DFT results

Within PBE, a freestanding sheet of Bi2Sb4Se6Te3 (under an in-plane biaxial strain of -2.4%) is found to have an ionization potential of 5.5 eV. A freestanding sheet of MnBi2Se4 was studied in HSE06, where its ionization potential equals 5.9 eV. Within PBE+D3(BJ), a freestanding sheet of AsI3 (under an in-plane biaxial strain of +2%) is found to have an ionization potential of 6.3 eV. Within RPBE, a freestanding sheet of GeSb2Se2Te2 (remark: doubtful) is found to have an ionization potential of 5.6 eV. Within PBE, a sheet of Bi2Te2S (+2% biaxial strain in its plane) is found to have an ionization potential of 5.6 eV. Within MS2, a freestanding sheet of BN is found to have an ionization potential of 5.9 eV. A freestanding sheet of Bi4S3Se3 was studied in PBEsol, where its ionization potential equals 6.2 eV. A sheet of TiS2 was studied in PBE, where its ionization potential equals 5.8 eV.